Compound & Symmetry & Case & Theory & Energy relative to the unstrained cell [meV/atom] & Mean in-plane stress, positive in tension [GPa] \\
\hline
CrVZrN$_3$ & P3m1, No. 156 & +0.75% (0001) biaxial strain & DFT-PBEsol & 1.512 & 3.635 \\